Computed values

| Compound | Case | Theory | Remark | 0/-2 trap level above the valence band edge of 4H-SiC [eV] |
|---|---|---|---|---|
| C on Si's site near the interface of nitrided SiO2 on the polar faces of 4H-SiC | 3.9 Å into the 4H-SiC from interface 2, the C face, (000-1), of 4H-SiC against nitrided SiO2, at a site bonded to 4 C | TASK | one site in one model; the same calculation in HSE06 missed its lab check | 2.94 |